Formula  Space group  Functional  Volume [Å³/atom]
MoReO<sub>6</sub>  #99  PBE  13.8